{"formula": "corundum-type vanadium(III) oxide", "sg": "R-3c", "experiment": "formation enthalpy = -1218.8 kJ/mol, or -2.5264 eV/atom (corundum, 298.15 K, combustion calorimetry)", "xc": "r²SCAN+rVV10", "formation energy [eV atom⁻¹]": -2.69}
{"formula": "Hf2Ti2Se3S5", "sg": "P1", "xc": "r²SCAN+rVV10", "formation energy [eV atom⁻¹]": -1.61}